First-principles data

## low-density a-InGaZnO₄ model with ρ = 4.75 g·cm⁻³, Ga atom (bonded to 4 O; 3.66 Å from the defect) at interstitial H (charge -1; as H on metal; nearest metals In at 1.8 Å, Ga at 3.0 Å, Ga at 3.0 Å, In at 3.0 Å and Zn at 3.1 Å)
DFT-r2SCAN results
remark: such values missed their lab check; a learned potential made the glass; usually not the lowest form at this charge
⁷¹Ga quadrupolar coupling constant C_Q: 19.7 MHz
η (EFG): 0.70